Calculated properties

C₁₇H₁₃N₃OS in P2₁/m; r²SCAN+rVV10; E above hull: 250 meV/atom; cohesion energy: 5.20 eV/atom; density: 1.46 g/cm³
Br₈CaSn₃ in R3̄m; r²SCAN+rVV10 shifted to the HSE06 gap; zero-frequency electronic refractive index: 2.18; high-frequency relative permittivity: 4.77; 589 nm refractive index: 2.30; long-wavelength birefringence: 0.089; birefringence at 589 nm: 0.097; Abbe number: 13
Al₃Au₂Hf₂IrTi in Amm2, recoil-free γ-ray resonance absorption by iridium-193; r²SCAN; Ir isomer shift δ (vs. Ir metal): 1.48 mm/s
Mg₂RhSrZn in P4/mmm; r²SCAN; interband part of Im ε(ω) at a photon energy of 0.5 eV: 7.9; interband part of Im ε(ω) at a photon energy of 0.75 eV: 12; interband part of Im ε(ω) at a photon energy of 1 eV: 6.2; interband part of Im ε(ω) at a photon energy of 1.25 eV: 4.4; interband part of Im ε(ω) at a photon energy of 1.5 eV: 7.0; interband part of Im ε(ω) at a photon energy of 2 eV: 11
IrNi₃Y₃ in Cmcm; r²SCAN; interband part of Im ε(ω) at a photon energy of 0.5 eV: 57; interband part of Im ε(ω) at a photon energy of 0.75 eV: 49; interband part of Im ε(ω) at a photon energy of 1 eV: 41; interband part of Im ε(ω) at a photon energy of 1.25 eV: 35; interband part of Im ε(ω) at a photon energy of 1.5 eV: 30; interband part of Im ε(ω) at a photon energy of 2 eV: 22
AgBrCl₆Sb in C2; r²SCAN+rVV10; shortest Sb–Cl distance: 2.40 Å; shortest Br–Cl distance: 2.46 Å; shortest Ag–Cl distance: 2.68 Å
Ca₂IrMnO₆ in C2/m; r²SCAN+U; ωp: 0.48 eV; rms Fermi velocity ⟨v_F²⟩^(1/2): 1.03 ×10⁵ m/s; bulk resistivity × electron mean free path: 249 ×10⁻¹⁶ Ω m²; smallest intraband plasma frequency: 0.38 eV; maximum plasma energy ħω_p: 0.58 eV; resistivity scaling figure of merit ρλ for the best axis: 170 ×10⁻¹⁶ Ω m²
La3Pd2In9 in Immm; r²SCAN; density of states at the Fermi energy: 0.36 per eV per atom